Crystal & Space group & Method & Result \\
\hline
TiTaB2N & P3m1 & GGA-PBEsol & shear modulus of elasticity 234.5 GPa; Young's modulus of elasticity 558 GPa \\
SiAs9 & C2/m & r²SCAN & formation energy -0.01 eV per atom \\